DFT results

crystal & system & functional & remark & ¹¹⁵In Fermi contact hyperfine coupling [MHz] & smallest-magnitude principal value of the ¹¹⁵In hyperfine tensor [MHz] & intermediate-magnitude principal value of the ¹¹⁵In hyperfine tensor [MHz] & principal hyperfine parameter A_ii of ¹¹⁵In (largest in magnitude) [MHz] \\
\hline
amorphous InGaZnO4 of low density (5.53 g/cm³) & In atom (neighbours O at 2.04, 2.04, 2.07, 2.25 and 2.33 Å; nearest metal In at 3.08 Å; 3.67 Å from the defect) at an O vacancy (charge +1; the missing O was bonded to 2 In and 1 Ga; nearest metals Ga at 1.3 Å, In at 1.9 Å, In at 2.7 Å, Ga at 3.3 Å and Zn at 3.6 Å) & HSE06 on r2SCAN geometries & not checked against measurements; a learned potential made the glass; this method's Ga and In couplings were 30 to 70% too small in two measured radicals; the isotropic part lacks core polarization; this form is never the stable one in HSE06 & 129 & 125 & 125 & 136 \\